Simulation summary

TiMoN₂ (space group Cc) (-0.75% (100) biaxial strain) was studied in r²SCAN, where its DOS near E_F (about ±0.4 eV) equals 0.397 states/eV per atom, its elastic strain energy equals 2.241 meV per atom and its average of the two in-plane principal stresses (tension taken as positive) equals -4.214 GPa.